First-principles data

We ran r2SCAN on IrAl2 in Fm-3m (-1% axial strain in the [111] direction) and found that its electronic density of states near the Fermi level (within about 0.2 eV) is 0.397 states/eV per atom, its Fermi-surface average of v_F is 8.944 10⁵ m/s, its strain energy is 0.744 meV/atom and its uniaxial stress σ (positive in tension) is -1.449 GPa.